Calculated properties

DFT-r2SCAN predicts that carbon substituting for oxygen together with added fluorine near the amorphous Al2O3/amorphous InGaZnO4 interface (1.2 Å into the amorphous InGaZnO4 from interface 1) (remark: one site in one model; one charge is only metastable; the glass itself may hold the carrier; a nearby site is lower; a lower state of another sort isn't counted; includes a wider rearrangement of the stack; an unsure charge correction; its depth differs with its charge; the same calculation in HSE06 missed its lab check) has a transition level above valence band of amorphous InGaZnO4 (+5/+3) of 2.00 eV. HISS predicts that near-interface N_O in an a-SiO2/a-InGaZnO4 stack (0.8 Å into the amorphous InGaZnO4 from interface 1, at a site bonded to 1 Ga + 1 In + 1 Si) (remark: one site in one model; a metastable level in HSE06; the glass itself may hold the carrier; includes a wider rearrangement of the stack; not converged with the cell's size; an unsure charge correction; the same calculation in HSE06 missed its lab check) has a transition level above valence band of amorphous InGaZnO4 (+5/+4) of 3.34 eV and a transition level above valence band of amorphous InGaZnO4 (+5/0) of 2.66 eV. DFT-r2SCAN gives an O vacancy with 2 La occupying the place of 2 neighboring Hf in the interfacial region of amorphous HfO2 on amorphous InGaZnO4 (5.7 Å into the amorphous HfO2 from interface 1) (remark: one site in one model; a metastable level in HSE06; the same calculation in HSE06 missed its lab check) a transition level above valence band of amorphous InGaZnO4 (+1/0) of 0.68 eV.